Task: estimate the DFT-r2SCAN result for the (110) surface plane of PbBi2V2MoO12 (space group No. 81).
Answer: surface formation energy 0.4 J m⁻²

Task: estimate the DFT-r2SCAN result for Co8Pt16BP3 (space group No. 25).
Answer: calculated energy gap 0.0 eV